First-principles data

Task: estimate the r2SCAN result for a Ga-site vacancy close to the interface of Si3N4 on the polar Al0.25Ga0.75N faces (at 5.8 Å into Al0.25Ga0.75N off interface 1, the Al0.25Ga0.75N (0001) metal-polar face bordering Si3N4, with bonds to 4 N) (remark: one site in one model; a metastable level in HSE06; the defect moves or rebonds away from this site; a broken-symmetry spin state; the same calculation in HSE06 missed its lab check).
Answer: transition level above valence band of Al0.25Ga0.75N (+2/+1) 1.38 eV